With B3LYP-D4/C-PCM with 12 explicit outer waters, we obtain for aqueous [Mg(C2H3O2)(H2O)5]⁺ (octahedral, singlet, ligand bound by 1 carboxyl O; ligand, in any protonation state: acetate) a mean bond length from Mg to the ligand's carboxyl O of 2.091 Å, a mean bond length from Mg to water of 2.102 Å, a number of hydrogen bonds donated to the outer waters of 9 and a number of hydrogen bonds accepted from the outer waters of 5.